La-doped monoclinic Hf0.5Zr0.5O2 (P21/c) with La on 12.5% of cation sites and charge-compensating vacancies on 3.12% of O sites, stress-free, one quasi-random Hf14Zr14La4O62 cell by HSE06 hybrid DFT → εr^S (static, mean) 19.5, smallest principal component of the clamped static dielectric tensor 16.9, intermediate principal component of the static permittivity tensor (clamped) 19.8, largest principal static dielectric constant at fixed strain 21.6
cyclo[C(CH2CH3)CH2CH2CH2CH2] adsorbed on Al/Ir-terminated IrAl(110) by r²SCAN+rVV10//rev-vdW-DF2 (remark: the same calculation in rev-vdW-DF2 missed its lab check) → formation energy ΔEf with respect to gaseous CH4 and H2 5.38 eV
bare Mo(110), reaction Mo(CO)6 → Mo(CO)5* + CO* at a full inhibitor layer of pivalic acid (bound by tBuCOOH → C5H9O* + O* + ½ H2; 2.6 per nm²), 1.54 nm² cell, gas at 10 Pa by transition-state theory on r²SCAN+rVV10 (remark: not checked against measurements; with estimated vibrations) → log10 of the attempt frequency for reaction from the adsorbed state in s⁻¹ at 250 °C 9.0, lg(k/s⁻¹) for the reaction starting from the adsorbed state, 250 °C -14.4
H2S adsorbed on bare β-Ga2O3(010), coverage 0.73 per nm², reacted: split into SH (on Ga) and H (on O), 1 S-H bond opened by RPBE-D3//r²SCAN+rVV10 (remark: not checked against measurements; the surface is metastable, as it has a lower form; other products may be lower) → reactive adsorption energy E_ads vs. gas-phase adsorbate (more negative = stronger binding) -2.35 eV
carbon (C) in Fd-3m, cubic, C-site Ti at the (111) ISF, charge 0 by PBEsol on rescaled r²SCAN geometries (VASP) (remark: not checked against measurements) → segregation energy at the site closest to the fault plane (negative = bound) -0.635 eV
Si(100)-(2×1), with one H on each dimer atom, O atom (in CH3O; bonded to C, and to Si of the surface) of reacted HCHO (turned into CH3O (with H from the slab, on Si)), coverage 0.85 per nm² by PBEsol ΔSCF on r²SCAN+rVV10 geometries (remark: other products may be lower) → O 1s BE (vs. E_vac of the adsorbate-free surface, one-point calibration to experiment) 536.45 eV
gas-phase reaction CF2CCHC(CF2)OH → CF2CCHC(CF2)O + H by a collision-limit estimate on ωB97M-V//PBE0-D3(BJ) with Lindemann falloff (remark: not checked against measurements) → log10 of an upper bound on the rate constant in s⁻¹ at 300 °C, in 100 Pa of N2 -13.7
amorphous Al2O3 with 7.2 F per nm², reaction Al* + 3 F* + 2 Sn(acac)2(g) → Al vacancy + AlF(acac)2(g) + 2 SnF(acac)(g) at a top Al atom (originally bonded to 2 O and 2 F), 1.11 nm² cell by r²SCAN+rVV10 (remark: this method missed its lab check on which materials etch; one patch of a glass that a learned potential made; the surface is metastable, as it has a lower form) → overall reaction energy per atom removed 1.76 eV
transfer of one fluorine atom from adsorbed MoNF5 to the Mo/N-terminated β-Mo2N(001) surface to leave adsorbed MoNF4 by harmonic transition-state theory on optB88-vdW//rev-vdW-DF2 (remark: the same calculation in rev-vdW-DF2 missed its lab check on barriers) → log10 of the rate constant of the forward reaction in s⁻¹ at 200 °C 7.4, log10 of the rate constant of the forward reaction in s⁻¹ at 300 °C 8.4, log10 of the rate constant of the forward reaction in s⁻¹ at 400 °C 9.1, log₁₀(k_−1/s⁻¹), reverse step, per site with θ = 1 for each reacting adsorbate, T = 300 °C -3.9
amorphous gallium zinc oxide (2:1 Ga:Zn) with one O replaced by Cl, at an O site originally bonded to Ga at 1.87 Å, Ga at 1.90 Å, Ga at 1.94 Å by HSE06 hybrid DFT (remark: a learned potential made the glass; not checked against measurements; one site in one model) → incorporation energy of ½Cl2 into the O vacancy (initial charge 0, final charge +1, Fermi energy at the CBM, negative if exothermic) -1.19 eV, incorporation energy of ½Cl2 into the O vacancy (initial charge +2, final charge +1, Fermi energy at the CBM, negative if exothermic) -2.51 eV
gaseous Zn(guan)2, guan: N,N'-diisopropyl-2-dimethylamidoguanidinato by PBE0-D3(BJ) → dipole moment of the molecule, μ 0.14 D, highest occupied molecular orbital (HOMO) energy -5.69 eV, calculated HOMO–LUMO gap 5.44 eV, zero-point correction 1521.5 kJ/mol, S°(298 K) 834 J/(mol K), strongest infrared absorption peak, harmonic wavenumber 1583 cm⁻¹
Pb5Sc6 in Ibam, orthorhombic, r2SCAN structure, axes c < a < b by HSE06 + Boltzmann transport with a constant mean free path (remark: the same calculation in r2SCAN missed its lab check; a component's sign depends on the scattering that is assumed) → normal Hall coefficient at 295 K (low field along a, negative for n-type conduction) 7.74 ×10⁻¹⁰ m³/C, ordinary RH at 295 K (H ∥ b, low-field limit, negative if electron-like) 12.9 ×10⁻¹⁰ m³/C, low-field ordinary Hall coeff. (295 K, B ∥ c, n-type negative) 0.584 ×10⁻¹⁰ m³/C, 295 K ordinary Hall coeff. (low field, avg. over directions, − for electrons, + for holes) 7.08 ×10⁻¹⁰ m³/C